Computed values

single-crystal copper with (100) surface orientation
functional: r²SCAN+rVV10
d-band center position of Cu in the first atomic layer, with E_F as zero: -2.51 eV